Computed values

gas-phase dissociative electron attachment e⁻ + PMe2(SiMe3) → PMe(SiMe3)⁻ + CH3 by PBE0-D3(BJ)//ωB97X-D3(BJ) (remark: not checked against measurements) => thermochemical threshold at 0 K 1.74 eV
amorphous oxide with a metal composition of In:Ga:Zn = 3:1:1, O atom (neighbours Ga at 1.85 Å (which has 4 O), In at 2.08 Å (6 O), In at 2.14 Å (5 O), In at 2.59 Å (5 O)), defect-free, melt-quenched sample 8 by r2SCAN (remark: not checked against measurements; a learned potential made the glass) => initial-state O 1s core-level shift (CLS) from the mean O binding energy in the defect-free film 0.52 eV
adsorbate-free Mo (110) facet, C atom (bonded to H and 2 C, and to 2 Mo of the surface) of intact adsorbed 2,2,6,6-tetramethyl-3,5-heptanedione (enol), areal coverage of 0.65 per square nanometer by r2SCAN on r2SCAN+rVV10 geometries => ground-state Bader charge of C -0.24 e, Bader charge of C with the core hole (hole charge included) -1.23 e, core-hole-induced increase in the adsorbate's Bader electron count (overestimates CT) 0.81
Rh (space group Fm-3m), randomly placed Mo atoms on Rh sites, 5.8 per 100 lattice sites by PBEsol => minimum Mo–Mo nearest-neighbor distance 2.78 Å, closest Mo···Rh contact 2.58 Å, minimum Rh–Rh nearest-neighbor distance 2.62 Å
hydroxylated anatase TiO2 (001) facet with 4.7 singly coordinated OH groups per nm², Ti atom (bonded to 4 Cl, and to O of the surface) of intact adsorbed TiCl4, areal coverage of 0.78 per square nanometer by PBEsol ΔSCF on r2SCAN+rVV10 geometries (remark: not checked against measurements; the real surface's full reconstruction is left out; a bond of the surface opens; less sure, as electrons probably drifted into a level that the hole pulls down; less sure for a transition metal in a compound) => E_B(Ti 2p3/2) − E_B(Ti 2p3/2 of Ti bonded to 4 Cl in gas-phase TiCl4) -1.40 eV
N on O's site with added H near the interface of amorphous Al2O3 on ZnO(11-20), 2.3 Å deep in ZnO, measured from interface 1 by r2SCAN (remark: one site in one model; not checked against measurements) => defect passivation energy with a reservoir of H2 molecules and a mid-gap Fermi level in ZnO (negative for an exothermic reaction) -1.63 eV
Si-I, substitutional gold impurity next to a substitutional tin impurity, lowest-energy configuration for each charge state by DD-r2SCAN (remark: the spin is unsure) => lowest eigenvalue of the elastic dipole tensor in charge state -1, with the Fermi level at the VBM (positive for lattice expansion) -3.0 eV, elastic dipole P_mid (intermediate eigenvalue, positive for outward expansion of the crystal), charge -1, E_F = VBM 13.5 eV, elastic dipole tensor, max. principal value (q = -1, E_F at VBM, > 0 for expansion) 14.3 eV
P substituting for Ni at the coincidence interface of Si-terminated NiSi2(111) with O-terminated α-quartz SiO2(0001), one impurity atom per 0.88 nm², near-coincidence match of 7:4 surface cells, in-plane rotation 19.1°, misfit accommodated by straining SiO2 2.4% and 2.4% by RPBE (remark: not checked against measurements; an idealized interface, with no sites tried inside the SiO2; the partner has distorted; may depend strongly on the coverage; the solute relaxes over 1 Å off that site) => segregation energy at the most stable site, relative to a substitutional site in bulk NiSi2 (negative = favorable segregation) -1.91 eV
layered hexagonal GaN co-doped with 16.7 cat% Mg and 16.7 cat% Hf, held flat, on a wurtzite-phase (0001) template at 0% epitaxial strain, single quasirandom Ga32Mg8Hf8N48 supercell by r2SCAN+rVV10 => mean Bader charge on Ga atoms 1.68 e, mean Bader charge on Mg atoms 1.70 e, mean Bader charge on Hf atoms 2.34 e, mean Bader charge on N atoms -1.79 e
aqueous-phase reaction of OH⁻ with Si(SiH3)F2-SiH3 (Si cluster model) that breaks the Si-Si bond, 1 M etchant, no further explicit water, associative path by DLPNO-CCSD(T)/CBS//B3LYP-D4 plus ωB97M-V/SMD solvation (remark: this method missed its lab check; with so few waters the barrier may be far off) => ΔG‡(25 °C, largest rise from reactants or any earlier minimum) 32.3 kJ/mol, log10 of the pseudo-first-order Eyring rate constant per bond in s⁻¹ at 25 °C and 1 mol/L etchant 7.1
aqueous B-O bond cleavage of [B(OH)3-OSiH3]⁻ (borosilicate glass cluster model) by HF, dissociative mechanism, 3 additional explicit waters, etchant concentration 1 mol/L by DLPNO-CCSD(T)/CBS//B3LYP-D4 plus ωB97M-V/SMD solvation (remark: this method missed its lab check) => ΔG‡(25 °C, largest rise from reactants or any earlier minimum) 36.0 kJ/mol, log10 of the pseudo-first-order Eyring rate constant per bond in s⁻¹ at 25 °C and 1 mol/L etchant 6.5
HfO2 with the monoclinic P21/c structure and dual cation substitution by Y (6.25%) and P (6.25%), zero stress, one Hf28Y2P2O64 special quasirandom structure (SQS) by HSE06 (remark: not checked against measurements) => computed bandgap (counting any defect levels) 5.58 eV